Computed values

crystal, symmetry, method, result
Cs2TlMoCl6, Fm-3m, r2SCAN+U+rVV10, Cs 5p electron count per atom (filled states) 6.0; mean energy of the filled cesium 5p states measured from the valence band edge -6.94 eV; Tl 6s electron count per atom (filled states) 1.9; mean energy of the filled thallium 6s states measured from the valence band edge -2.84 eV; Tl 6p electron count per atom (filled states) 0.9; Mo 4d electron count per atom (filled states) 4.5
KLiTmF5, P2_1/c, DFT (r2SCAN), K 3p electron count per atom (filled states) 6.0; mean energy of the filled potassium 3p states measured from the valence band edge -9.05 eV; Tm 5d electron count per atom (filled states) 1.0; mean energy of the filled thulium 5d states measured from the valence band edge -2.04 eV; F 2p electron count per atom (filled states) 5.7; mean energy of the filled fluorine 2p states measured from the valence band edge -1.15 eV
LaBiAl2O6, Imm2, DFT (r2SCAN), Bi 6p electron count per atom (filled states) 1.3; mean energy of the filled bismuth 6p states measured from the valence band edge -3.37 eV; Al 3p electron count per atom (filled states) 0.7; mean energy of the filled aluminum 3p states measured from the valence band edge -4.11 eV; O 2p electron count per atom (filled states) 5.0; mean energy of the filled oxygen 2p states measured from the valence band edge -2.32 eV
La2Ni3Zn2, C2/m, DFT (r2SCAN), Zn 3d electron count per atom (filled states) 9.9; occupied Zn 3d band center relative to the Fermi level -7.45 eV
C12H8FeN4S2, C2/c, r2SCAN+rVV10, H 1s electron count per atom (filled states) 0.6; mean energy of the filled hydrogen 1s states measured from the valence band edge -7.04 eV; S 3p electron count per atom (filled states) 4.2; mean energy of the filled sulfur 3p states measured from the valence band edge -3.60 eV
PbSnS3, Pnma, r2SCAN+rVV10, S 3p electron count per atom (filled states) 4.6; mean energy of the filled sulfur 3p states measured from the valence band edge -2.39 eV
Th2Te3O11, P2_1/c, DFT (r2SCAN), Te 5p electron count per atom (filled states) 1.7; mean energy of the filled tellurium 5p states measured from the valence band edge -4.52 eV; O 2p electron count per atom (filled states) 4.9; mean energy of the filled oxygen 2p states measured from the valence band edge -2.46 eV
Co5Ni7, Cmmm, DFT (r2SCAN), Co 3d electron count per atom (filled states) 7.7; occupied Co 3d band center relative to the Fermi level -2.97 eV; Ni 3d electron count per atom (filled states) 8.8; occupied Ni 3d band center relative to the Fermi level -2.36 eV
SrMg30MnO32, P4/mmm, r2SCAN+U, Mn 3d electron count per atom (filled states) 5.2; mean energy of the filled manganese 3d states measured from the valence band edge -2.56 eV; O 2p electron count per atom (filled states) 5.5; mean energy of the filled oxygen 2p states measured from the valence band edge -3.72 eV
V4ZnC2S, P-6m2, DFT (r2SCAN), S 3p electron count per atom (filled states) 4.5; occupied S 3p band center relative to the Fermi level -6.10 eV
ZrTi2As, Cmcm, DFT (r2SCAN), As 4p electron count per atom (filled states) 3.9; occupied As 4p band center relative to the Fermi level -4.13 eV
Y2ZnGa3, Fmmm, DFT (r2SCAN), Y 4d electron count per atom (filled states) 2.2; occupied Y 4d band center relative to the Fermi level -2.14 eV; Zn 3d electron count per atom (filled states) 9.9; occupied Zn 3d band center relative to the Fermi level -7.60 eV; Ga 4s electron count per atom (filled states) 1.1; occupied Ga 4s band center relative to the Fermi level -7.01 eV
TmFe2Ge2, I4/mmm, DFT (r2SCAN), Ge 4p electron count per atom (filled states) 3.2; occupied Ge 4p band center relative to the Fermi level -3.57 eV
Y2HfNbN4, P2/m, DFT (r2SCAN), N 2p electron count per atom (filled states) 4.1; occupied N 2p band center relative to the Fermi level -4.78 eV
Ba6Sb2PBr3, C2/m, r2SCAN+rVV10, P 3p electron count per atom (filled states) 5.0; mean energy of the filled phosphorus 3p states measured from the valence band edge -0.68 eV; Br 4p electron count per atom (filled states) 5.8; mean energy of the filled bromine 4p states measured from the valence band edge -4.34 eV
SrEuSi, Pnma, DFT (r2SCAN), Eu 5d electron count per atom (filled states) 1.7; mean energy of the filled europium 5d states measured from the valence band edge -2.14 eV; Eu 4f electron count per atom (filled states) 6.9; mean energy of the filled europium 4f states measured from the valence band edge -0.17 eV; Si 3p electron count per atom (filled states) 3.6; mean energy of the filled silicon 3p states measured from the valence band edge -1.46 eV